NTa(10-10) surface [No. 189], film thickness 16.5 Å by r²SCAN+rVV10 => N(E) within ~0.2 eV of EF 0.222 states/eV per atom
Al4Co2PtRu(11-20) surface [No. 166], film thickness 4.1 Å by HSE06 => N(E) within ~0.2 eV of EF 0.356 states/eV per atom, near-EF spin polarization 3.26 %, maximum local spin moment 1.825 Bohr magnetons
Ni5PdPt4(101) surface [No. 123], film thickness 10.6 Å by HSE06 => N(E) within ~0.2 eV of EF 0.318 states/eV per atom, near-EF spin polarization -25.60 %, maximum local spin moment 1.457 Bohr magnetons
MoMn2B4 [Immm], (100) surface, 6.0 Å film by PBEsol => N(E) within ~0.2 eV of EF 0.407 states/eV per atom, near-EF spin polarization -15.96 %, maximum local spin moment 2.504 Bohr magnetons
GaHf3N(110) surface [No. 63], film thickness 9.5 Å by PBEsol => N(E) within ~0.2 eV of EF 0.771 states/eV per atom
NbPt2Pd6 [C2/m], (001) surface, 11.8 Å film by PBEsol => N(E) within ~0.2 eV of EF 0.977 states/eV per atom
CrMoN4W2(11-20) surface [No. 187], film thickness 7.0 Å by HSEsol => N(E) within ~0.2 eV of EF 0.264 states/eV per atom
MgNi2Ta(110) surface [No. 123], film thickness 4.3 Å by r2SCAN => N(E) within ~0.2 eV of EF 0.744 states/eV per atom
MoRu2Ni, (100) film, about 8 Å thick ({11-20} on the underlying hexagonal axes), with Co for the outermost Ni by r2SCAN => N(E) within ~0.2 eV of EF 1.050 states/eV per atom, near-EF spin polarization -4.20 %, maximum local spin moment 1.970 Bohr magnetons
AlLa6Sb2(10-10) surface [No. 189], film thickness 14.7 Å by HSE12 => N(E) within ~0.2 eV of EF 0.891 states/eV per atom
GaIn2Zr(100) surface [No. 139], film thickness 6.1 Å by r2SCAN => N(E) within ~0.2 eV of EF 0.590 states/eV per atom
AlNi5(10-10) surface [No. 189], film thickness 7.4 Å by LDA => N(E) within ~0.2 eV of EF 1.609 states/eV per atom, near-EF spin polarization -54.15 %, maximum local spin moment 0.352 Bohr magnetons
Pd6AuZn2, (010) film, about 11 Å thick ({001} on the underlying tetragonal axes), with Cu for the outermost Pd by HSE06 => N(E) within ~0.2 eV of EF 0.267 states/eV per atom
LaMg2Pt2(100) surface [No. 139], film thickness 10.2 Å by r2SCAN (remark: doubtful) => N(E) within ~0.2 eV of EF 0.356 states/eV per atom
Cr4V5Zn(101) surface [No. 123], film thickness 11.4 Å by r2SCAN => N(E) within ~0.2 eV of EF 0.947 states/eV per atom
Mo2CrRuN4 [P3m1] by HSE06 => N(E) within ~0.2 eV of EF 0.441 states/eV per atom
HgMnTe2(11-20) surface [No. 166], film thickness 5.7 Å by r2SCAN => N(E) within ~0.2 eV of EF 0.416 states/eV per atom, near-EF spin polarization 51.08 %, maximum local spin moment 3.919 Bohr magnetons
Ag4Cu5 [P-1], (001) surface, 17.5 Å film by PBEsol => N(E) within ~0.2 eV of EF 0.300 states/eV per atom
KTl, (11-20) film, about 11 Å thick, with Ga for the outermost Tl by r2SCAN => N(E) within ~0.2 eV of EF 0.510 states/eV per atom
RuPdAs [F-43m], (110) surface, 12.1 Å film by r2SCAN => N(E) within ~0.2 eV of EF 0.639 states/eV per atom
Ag5Cu2(11-20) surface [No. 166], film thickness 7.0 Å by PBEsol (remark: doubtful) => N(E) within ~0.2 eV of EF 0.326 states/eV per atom
Ag6Al(0001) surface [No. 148], film thickness 11.6 Å by PBEsol => N(E) within ~0.2 eV of EF 0.340 states/eV per atom
NbS2 [No. 187], 2D sheet, N = 3 layers by LDA => N(E) within ~0.2 eV of EF 0.839 states/eV per atom
Ag7Pd2(0001) surface [No. 162], film thickness 20.8 Å by PBEsol => N(E) within ~0.2 eV of EF 0.321 states/eV per atom
C14 LuMg2(10-10) surface, film thickness 15.4 Å by HSE06 => N(E) within ~0.2 eV of EF 0.709 states/eV per atom
BaPt4Si4 [I4/m], (001) surface, 6.9 Å film by PBEsol => N(E) within ~0.2 eV of EF 0.427 states/eV per atom
CaCuP2 [Cmcm], (100) surface, 10.2 Å film by PBEsol => N(E) within ~0.2 eV of EF 0.347 states/eV per atom
Cu8In(100) surface [No. 139], film thickness 7.8 Å by HISS (remark: doubtful) => N(E) within ~0.2 eV of EF 0.218 states/eV per atom
TaNb2Mo2Si10 [Fmmm], (010) surface, 8.0 Å film by v2-sregTM => N(E) within ~0.2 eV of EF 0.426 states/eV per atom
cubic Al3Zr(111) surface, film thickness 11.8 Å by TASK => N(E) within ~0.2 eV of EF 0.238 states/eV per atom
CoCuTi6(100) surface [No. 139], film thickness 4.2 Å by r²SCAN+rVV10 => N(E) within ~0.2 eV of EF 1.125 states/eV per atom
CuNiSc(110) surface [No. 107], film thickness 6.8 Å by HSE06 => N(E) within ~0.2 eV of EF 0.401 states/eV per atom